Al3 As2 Ga1 Sb2 [Pm, monoclinic] (uniaxial strain ε = -1% along [010]) was studied in PBEsol+D3(BJ), where its theoretical Eg equals 0.32 eV.
Cd4Hg2SeS5 [P3m1] was studied in HSE06@PBE, where its theoretical Eg equals 1.13 eV.
Within PBEsol, C1 N1 Nb1 Ta1 [Cm, monoclinic] (uniaxial strain ε = +2.4% along [100]) is found to have a theoretical Eg of 0.00 eV.
BaSr2Ti3O9 [P-3m1] was studied in GLLB-SC, where its theoretical Eg equals 3.89 eV.
Al1 B2 N2 P1 [P3m1, trigonal] was studied in PBE0, where its theoretical Eg equals 1.55 eV.
MgCdZn2S4 [P3m1] (-1% biaxial strain in the (0001) plane) was studied in HSE06, where its theoretical Eg equals 2.64 eV.
C2 Ca1 Cd1 O6 [R-3, rhombohedral] was studied in LDA, where its theoretical Eg equals 3.57 eV.
Within PW91, Se1 Sn3 Te2 [P-3m1, trigonal] (at a pressure of 1 GPa) is found to have a theoretical Eg of 0.00 eV.